Simulation summary

VSi2 in No. 180, stoichiometric crystal by PBEsol + transition-state theory with r²SCAN vibrations (remark: the same calculation in r2SCAN missed its lab check on diffusion in compounds; leaves out a mechanism that could be faster; a lower path may exist) => Ea(V, ∥ c, 300 °C) for net transport, non-tracer 6.91 eV, log10 of the mass-transport (non-tracer) diffusion coefficient of V along the c axis in cm²/s at 100 °C -91.4, log10 of the mass-transport (non-tracer) diffusion coefficient of V along the c axis in cm²/s at 300 °C -58.8, log10 of the mass-transport (non-tracer) diffusion coefficient of V along the c axis in cm²/s at 400 °C -49.8
elementary step Al(CH3CH(CH2)CH3)2(Me-amd)* → Al(CH3CH(CH2)CH3)(Me-amd)* + CH3CH(CH2)CH3* over IrAl(110) with mixed Al/Ir termination, Me-amd: N,N'-dimethylacetamidinate by rev-vdW-DF2 (remark: this method missed its lab check) => Ea from the adsorbed reactant 0.25 eV, apparent activation barrier, referenced to the gas-phase reactant -2.08 eV